First-principles data

## (101)-oriented alpha-cristobalite SiO2 with a silanol number of 4.9 OH/nm2 (all single silanols), reaction Ge-O-H* + Zr(NMe2)4 → Ge-O-Zr(NMe2)3* + HNMe2 (next cycle's ligand exchange; following O-H* + GeCl4 → O-GeCl3* + HCl and then O-GeCl3* + H2O → O-GeCl2(OH)* + HCl and then O-GeCl2(OH)* + H2O → O-GeCl(OH)2* + HCl and then O-GeCl(OH)2* + H2O → O-Ge(OH)3* + HCl; the grafted Ge is bonded to one O of the surface), 1.63 nm² surface cell
HSE06-D3(BJ)//r2SCAN+rVV10 with a ωB97M-V cluster correction results
remark: r2SCAN+rVV10 missed its lab check on barriers; no saddle was found; the barrier from the intact adsorbed state is unknown
effective activation barrier E_eff (maximum height of any state above any preceding state, desorption included): 0.68 eV

## hydroxylated α-Al2O3(0001) with 15.3 bridging OH per nm², reaction O-H* + Ge(OMe)4 → O-Ge(OMe)3* + MeOH (first ligand exchange), 1.37 nm² surface cell
rev-vdW-DF2//r2SCAN+rVV10 results
remark: r2SCAN+rVV10 missed its lab check on barriers; a higher saddle may lie on the way; no saddle was found
effective activation barrier E_eff (maximum height of any state above any preceding state, desorption included): 0.70 eV